{"formula": "FeB-type manganese monoboride", "sg": "Pnma, orthorhombic", "experiment": "formation enthalpy -75.3 kJ/mol, or -0.39 eV/atom (298 K)", "xc": "SevenNet-l3i5 (machine-learned potential)", "formation energy [eV per atom]": -0.3}